DFT-LDA predicts that Ir3Rh [#221] has a D(E) averaged from about 0.2 eV below to about 0.2 eV above EF of 1.023 states/eV per atom and a Fermi velocity averaged over the Fermi surface of 6.124 10⁵ m/s. HSE06 hybrid DFT predicts that TiV4W [F-43m] (-1% biaxial strain in the (001) plane) has a D(E) averaged from about 0.2 eV below to about 0.2 eV above EF of 1.177 states/eV per atom, a total energy per atom referenced to zero strain of 1.056 meV per atom and a mean in-plane stress σ∥ (positive = tensile) of -2.228 GPa. r2SCAN+SOC gives Ca2RuGaN [P4/mmm] a D(E) averaged from about 0.2 eV below to about 0.2 eV above EF of 0.282 states/eV per atom. WC gives SrPt2Hg3 [#191] (constrained to the SrPt2Zn3 lattice) a D(E) averaged from about 0.2 eV below to about 0.2 eV above EF of 0.385 states/eV per atom. r2SCAN+SOC gives LaNi2Mg [#166] (constrained to the LaNi2In lattice) a D(E) averaged from about 0.2 eV below to about 0.2 eV above EF of 0.614 states/eV per atom and a Fermi velocity averaged over the Fermi surface of 3.523 10⁵ m/s. HISS+SOC predicts that IrPdGeSi [Pmn21] has a D(E) averaged from about 0.2 eV below to about 0.2 eV above EF of 0.107 states/eV per atom. HSE06 hybrid DFT gives B19 WIr [Pmma] a D(E) averaged from about 0.2 eV below to about 0.2 eV above EF of 0.488 states/eV per atom and a Fermi velocity averaged over the Fermi surface of 6.473 10⁵ m/s. r2SCAN+D3(BJ)-ATM predicts that LuTi2Ga4 [#139] (+2.4% [001] uniaxial strain) has a D(E) averaged from about 0.2 eV below to about 0.2 eV above EF of 0.733 states/eV per atom, a total energy per atom referenced to zero strain of 4.388 meV per atom and an applied uniaxial stress (σ > 0 for tension) of 3.486 GPa. r2SCAN meta-GGA gives Ga4BP4Sb [R3m] (at 12 GPa) a D(E) averaged from about 0.2 eV below to about 0.2 eV above EF of 0.103 states/eV per atom. optB88-vdW gives PdAl2 [#225] (biaxial ε∥ = +1.2%, (001) plane) a D(E) averaged from about 0.2 eV below to about 0.2 eV above EF of 0.397 states/eV per atom, a Fermi velocity averaged over the Fermi surface of 10.46 10⁵ m/s, a total energy per atom referenced to zero strain of 2.002 meV per atom and a mean in-plane stress σ∥ (positive = tensile) of 1.490 GPa. HSE06 hybrid DFT predicts that WRu2Ir [#123] has a D(E) averaged from about 0.2 eV below to about 0.2 eV above EF of 0.468 states/eV per atom and a Fermi velocity averaged over the Fermi surface of 5.918 10⁵ m/s. DFT (PBEsol) predicts that Ni2AgGa2 [P-3m1] (on the lattice of Pt2AgGa2) has a D(E) averaged from about 0.2 eV below to about 0.2 eV above EF of 0.559 states/eV per atom.